Simulation summary

| crystal | symmetry | theory | result |
|---|---|---|---|
| Hf₂CN | Fd3̄m, No. 227 | r2SCAN meta-GGA | magnetic moment 0.00 μB/atom |
| Zn₄Ta₂O₉ (zinc tantalum oxide) | Pbcn, No. 60 | r2SCAN meta-GGA | ΔHf -2.30 eV per atom |
| pyrochlore Y₂Ge₂O₇ | - | HSE06 hybrid DFT | calculated VBM–CBM gap 5.29 eV |
| (010)-oriented OsIrSiP₇ surface | Pc, No. 7 | r2SCAN meta-GGA | surface energy σ 1.61 J m-2 |